DFT results

| Compound | System | Method | Remark | Quadrupole coupling C_Q of ¹⁷O [MHz] |
|---|---|---|---|---|
| amorphous InGaZnO₄ cooled from the melt at 270 K/ps | O atom (bonded to 2 In and 1 Ga; 3.75 Å from the defect) at interstitial H (charge +1; as a hydroxyl; nearest metals Zn at 2.4 Å, Zn at 2.5 Å, Zn at 2.6 Å, Ga at 2.6 Å and In at 2.6 Å) | HSE06 on r2SCAN geometries | such values missed their lab check; a learned potential made the glass | 3.35 |